First-principles data

AuAlO2 in R-3m, started as C2/m; DFT (PBEsol); ΔH$_f$: -1.98 eV atom⁻¹
rock salt lanthanum monoselenide in #225; DFT (PBEsol); electronic density of states near the Fermi level (within about 0.2 eV): 0.586 states/eV per atom; Fermi velocity averaged over the Fermi surface: 6.997 10⁵ m/s